Simulation summary

At the r2SCAN level, a (100)-oriented surface of strontium rhodium cobalt arsenide (SrRhCoAs2) (space group I-4m2, #119) (3.9 Å thick film) shows a net spin moment of 0.35 Bohr magnetons per atom.
According to HSE06, a (10-10)-oriented surface of titanium copper silicide (Ti2Cu3Si) (space group P63/mmc, #194) (12.6 Å thick film) has a net spin moment of 0.51 Bohr magnetons per atom.
At the PBEsol level, a (010)-oriented surface of V2Pt3Pd intermetallic (space group Cmmm, #65) (11.4 Å thick film) shows a net spin moment of 0.30 Bohr magnetons per atom.
At the HISS level, GdCuOSe (space group P4/nmm) shows a net spin moment of 1.75 Bohr magnetons per atom.
According to PBEsol+SOC, a (11-20)-oriented surface of UPt intermetallic (space group R-3m, #166) (4.3 Å thick film) has a net spin moment of 1.00 Bohr magnetons per atom.
At the HSE06 level, a (110)-oriented surface of Sc3CoZn2 intermetallic (space group P4/mmm, #123) (4.5 Å thick film) shows a net spin moment of 0.08 Bohr magnetons per atom.
At the r2SCAN level, potassium titanium chloride (K3TiCl6) (space group R-3, #148) shows a net spin moment of 0.10 Bohr magnetons per atom.
At the PBEsol level, a (010)-oriented surface of U2SbAsSe2 (space group P21/m, #11) (8.0 Å thick film) shows a net spin moment of 0.75 Bohr magnetons per atom.
At the PBEsol level, a (110)-oriented surface of Fe3Co2Ni intermetallic (space group P4mm, #99) (3.5 Å thick film) shows a net spin moment of 2.17 Bohr magnetons per atom.
At the r2SCAN level, a (11-20)-oriented surface of barium tantalum rhodium oxide (BaTaRhO6) (space group P312, #149) (7.9 Å thick film) shows a net spin moment of 0.07 Bohr magnetons per atom.
At the PBEsol level, χ-Fe5C2 shows a net spin moment of 1.10 Bohr magnetons per atom.
According to HSE06, a (11-20)-oriented surface of barium rhodium bismuth oxide (BaRhBiO6) (space group P312, #149) (8.1 Å thick film) has a net spin moment of 0.07 Bohr magnetons per atom.
At the vdW-DF-cx level, strontium lead copper oxide (SrPb3Cu2O6) (space group C2, #5) shows a net spin moment of 0.00 Bohr magnetons per atom.
At the PBEsol level, Ru3Co2 intermetallic (space group P-3m1, #164) shows a net spin moment of 0.40 Bohr magnetons per atom.
According to r2SCAN, a (010)-oriented surface of double perovskite La2MnNiO6 (space group P21/c, #14) (10.8 Å thick film) has a net spin moment of 0.50 Bohr magnetons per atom.
At the BEEF-vdW level, Nb4Mo3Fe intermetallic (space group Pmmm, #47) shows a net spin moment of 0.05 Bohr magnetons per atom.